We ran scalar-relativistic r2SCAN on the isolated neutral Be–Ba diatomic system (lowest state found, φ defined by V(r) = (Z_1Z_2e²/4πε_0r)φ(r)) (remark: not checked against measurements) and found that its screening function at an interatomic distance of 2.6 Å is -0.000179. When the isolated neutral Tc–Pd diatomic system (lowest state found, φ defined by V(r) = (Z_1Z_2e²/4πε_0r)φ(r)) is calculated with scalar-relativistic r2SCAN (remark: not checked against measurements; r2SCAN's free Tc atom has a configuration that isn't the lowest in CCSD(T)), the screening function at an interatomic distance of 1.6 Å is 0.000541, the screening function at an interatomic distance of 1.8 Å is 0.000106, the screening function at an interatomic distance of 2 Å is -0.000113 and the screening function at an interatomic distance of 2.2 Å is -0.000209. When an isolated pair of neutral He and Co atoms (lowest electronic state found, the interaction energy over the bare nuclei's repulsion) is calculated with scalar-relativistic r2SCAN (remark: not checked against measurements; r2SCAN's free Co atom has a configuration that isn't the lowest in CCSD(T)), the screening function at an interatomic distance of 1 Å is 0.0106, the screening function at an interatomic distance of 1.1 Å is 0.00696, the screening function at an interatomic distance of 1.2 Å is 0.00467, the screening function at an interatomic distance of 1.3 Å is 0.00326, the screening function at an interatomic distance of 1.4 Å is 0.00237 and the screening function at an interatomic distance of 1.5 Å is 0.00167. When the isolated neutral Se–W diatomic system (lowest state found, φ defined by V(r) = (Z_1Z_2e²/4πε_0r)φ(r)) is calculated with scalar-relativistic r2SCAN (remark: not checked against measurements), the screening function at an interatomic distance of 0.35 Å is 0.0833, the screening function at an interatomic distance of 0.4 Å is 0.0648, the screening function at an interatomic distance of 0.45 Å is 0.0514, the screening function at an interatomic distance of 0.5 Å is 0.0410, the screening function at an interatomic distance of 0.6 Å is 0.0257 and the screening function at an interatomic distance of 0.7 Å is 0.0166.